H_i in low-density a-InGaZnO<sub>4</sub> (ρ = 5.24 g/cm³) (charge -1, with H bonded to In at 1.80 Å, and 2.61 Å from the nearest O) was studied in DFT-r2SCAN (remark: a learned potential made the glass; this method's wavenumbers just missed their lab check), where its highest-frequency H vibrational mode (harmonic) equals 1544 1/cm and its Q<sub>B</sub>(H) equals -0.43 e.
H_i in a-In-Ga-Zn-O (In:Ga:Zn = 2:1:3) (charge -1, with H bonded to Ga at 1.58 Å, Ga at 1.97 Å, and 2.42 Å from the nearest O) was studied in DFT-r2SCAN (remark: a learned potential made the glass; this method's wavenumbers just missed their lab check), where its highest-frequency H vibrational mode (harmonic) equals 1875 1/cm and its Q<sub>B</sub>(H) equals -0.44 e.